Within rev-vdW-DF2, the band of the rock of CH3 bonded to N (mixed with the antisymmetric N-C stretch of CH3 bonded to N; the 3rd highest in wavenumber of 3 such; 2 modes per cell) at the reacting site after the step SiMe3(NMe2) → SiMe3* + NMe2* on Ru(0001) with 0.25 ML of O in hcp hollows, (2×2) (cell area 1.0 nm²) (remark: not checked against measurements; the product may have lower forms) is found to have an out-of-plane IR intensity per cell of 0.2 km/mol.

The band of the bend of SiH bonded to Ge and two Si (2 modes per cell) at the reacting site after the step SiH3Cl(g) → SiH2Cl* + H* (at the two atoms of one dimer (bare Si and bare Ge)) on bare Si(001) slab with the (2×1) reconstruction (cell area 2.4 nm²) was studied in DFT-PBEsol (remark: not checked against measurements; the product may have lower forms), where its out-of-plane IR intensity per cell equals 0.2 km/mol.

Within rev-vdW-DF2, the band of the Si-N stretch of NH2 bonded to Si (mixed with the motion of the slab's own bonds; 7 modes per cell) at the reacting site before the step N-H* + MoF6 → N-MoF5* + HF on β-Si3N4(0001) with surface densities of 6.0 nm⁻² for NH2 and 6.0 nm⁻² for NH (cell area 1.5 nm²) (remark: not checked against measurements; other bonds also changed, which the equation doesn't show) is found to have an out-of-plane IR intensity per cell of 140 km/mol.

The band of the rock of CH3 bonded to N (mixed with the antisymmetric deformation of CH3 bonded to N; the highest in wavenumber of 3 such; 3 modes per cell) at the reacting site after the step O-H* + HfCp(NMe2)3 → O-Hf(NMe2)3* + CpH on OH-terminated α-cristobalite SiO2(101) with 4.9 single Si-OH groups per nm² (cell area 1.6 nm²) was studied in DFT-PBEsol (remark: not checked against measurements; the product may have lower forms), where its out-of-plane IR intensity per cell equals 20 km/mol.

The band of the Mo-O stretch of O bonded to Mo (mixed with the bend of OH bonded to Si; one mode per cell) at the reacting site after the step O-H* + MoO2Cl2 → O-MoO2Cl* + HCl on 4H-SiC(0001), with one OH on each top Si atom (1.0 nm² cell) was studied in DFT-PBEsol (remark: not checked against measurements; an idealized termination; the product may have lower forms; rough, from few k-points), where its absolute IR intensity A per cell (E ∥ surface, both directions summed) equals 150 km/mol.

The band of the torsion of CH3 bonded to C (3 modes per cell) at the reacting site after the step SiH3(NiPr2) → SiH3* + NiPr2* on clean (110) surface of molybdenum (cell area 1.1 nm²) was studied in DFT-PBEsol (remark: not checked against measurements; the product may have lower forms), where its out-of-plane IR intensity per cell equals 0.1 km/mol.

The band of the rock of CH3 bonded to Si (the highest in wavenumber of 3 such; 2 modes per cell) at the reacting site after the step SiMe2(NMe2)2 → SiMe2(NMe2)* + NMe2* on m-HfO2(-111) surface without adsorbates (cell area 1.3 nm²) was studied in r²SCAN+rVV10 (remark: not checked against measurements; the product may have lower forms), where its out-of-plane IR intensity per cell equals 2.3 km/mol.

Within r²SCAN+rVV10, the band of the umbrella of CH3 bonded to C (mixed with the wag of CH2 bonded to C and N; 3 modes per cell) at the reacting site after the step O-H* + Hf(NEtMe)4 → O-Hf(NEtMe)3* + HNEtMe on Ge(100)-(2×1) with coadsorbed OH and H (one pair per dimer, all OH along one edge of the dimer row) (cell area 1.3 nm²) (remark: not checked against measurements; the product may have lower forms) is found to have an out-of-plane IR intensity per cell of 5.4 km/mol.

Within DFT-PBEsol, the band of the Si-N stretch of N bonded to two C and Si (one mode per cell) at the reacting site before the step O-H* + O-SiMe2(NMe2)* → (O)2SiMe2* + HNMe2 (earlier: SiMe2(NMe2)2 binds at O-H and loses NMe2 as HNMe2) on hydroxylated α-Al2O3(0001) slab bearing 15.3 bridging OH per square nanometer of surface (cell area 1.4 nm²) (remark: not checked against measurements; less sure, as it couples to atoms that were held) is found to have an out-of-plane IR intensity per cell of 3.7 km/mol.

The band of the bend of OH bonded to Ga (one mode per cell) at the reacting site before the step O-Si(SiCl3)Cl2* + H2O → O-Si(SiCl3)Cl(OH)* + HCl (earlier: Si2Cl6 binds at O-H and loses Cl as HCl; SiCl3 = trichlorosilyl) on amorphous InGaZnO4 with 6.9 OH/nm² (cell area 1.2 nm²) was studied in DFT-PBEsol (remark: not checked against measurements; one small patch, and a learned potential made the glass; rough, from few k-points), where its absolute IR intensity A per cell (E ∥ surface, both directions summed) equals 97 km/mol.

Within r²SCAN+rVV10, the band of the Ru-C stretch of CH2 bonded to C and Ru (mixed with the skeletal bend at C bonded to three C and Ru; the lower in wavenumber of 2 such; one mode per cell) at the reacting site after the step Ru(dmbd)(CO)3 → Ru(dmbd)(CO)2* + CO* (dmbd = 2,3-dimethylbutadiene) on clean (111) surface of aluminum (cell area 1.1 nm²) (remark: not checked against measurements; the product may have lower forms) is found to have an out-of-plane IR intensity per cell of 0.0 km/mol.

The band of the Si-Si stretch of SiH3 bonded to Si (mixed with the motion of the slab's own bonds; one mode per cell) at the reacting site after the step Si2H6(g) → Si2H5* + H* (at the two atoms of one dimer (bare Si and bare Si)) on clean Si0.5Ge0.5(001)-2×1 (2.5 nm² cell) was studied in DFT-PBEsol (remark: not checked against measurements; the product may have lower forms), where its out-of-plane IR intensity per cell equals 0.1 km/mol.